Simulation summary

clean β-Ga2O3(010) surface, surface Ga atom (bonded to 3 O, and to N of the adsorbate; level with the adsorbate-free surface's top heavy atom; one of 2 alike) beside the adsorbed product of the step Hf(NMe2)4 → Hf(NMe2)3* + NMe2*, surface coverage 0.73 nm⁻²
functional: r2SCAN ΔSCF on r2SCAN+rVV10 geometries
remark: its lab check passed, but had no case like this; the surface is metastable, as it has a lower form; its calibration, in a metal, may not carry over; the product may have lower forms
Ga 2p3/2 BE (vs. E_vac of the adsorbate-free surface, one-point calibration to experiment): 1122.76 eV

bare Rh(111), Ga atom (in ClGa; bonded to Cl, and to 3 Rh of the surface) of reacted GaCl3 (split into ClGa (on Rh) and 2 × Cl (on Rh)), coverage 1.01 per nm²
functional: PBEsol ΔSCF on r2SCAN+rVV10 geometries
remark: its lab check passed, but had no case like this; its calibration, in a metal, may not carry over; other products may be lower
EB(Ga 2p3/2) (EF = 0, calibrated to one experimental line): 1116.39 eV

clean β-Si3N4(10-10) surface, Ga atom (in a molecule with no bond to the surface; bonded to 2 C) of intact adsorbed GaMe3, surface coverage 0.76 nm⁻²
functional: PBEsol ΔSCF on r2SCAN+rVV10 geometries
remark: its lab check passed, but had no case like this; partly dissociated, with a bond stretched by over 18%; its calibration, in a metal, may not carry over; at best metastable, as a reacted form is lower; less sure, as electrons probably drifted into a level that the hole pulls down; a charge-transfer final state, so the main line may lie higher
Ga 2p3/2 BE (vs. E_vac of the adsorbate-free surface, one-point calibration to experiment): 1125.22 eV

hydroxylated rutile SnO2(110) with surface densities of 4.7 terminal and 4.7 bridging OH per nm², Ga atom (in C2H6GaO; bonded to O and C, and to 2 O of the surface) of the adsorbed product of the step O-GaEt2* + H2O → O-GaEt(OH)* + C2H6 (earlier: GaEt3 binds at O-H and loses Et as C2H6), surface coverage 0.78 nm⁻²
functional: PBEsol ΔSCF on r2SCAN+rVV10 geometries
remark: its lab check passed, but had no case like this; its calibration, in a metal, may not carry over; the product may have lower forms
Ga 2p3/2 BE (vs. E_vac of the adsorbate-free surface, one-point calibration to experiment): 1122.49 eV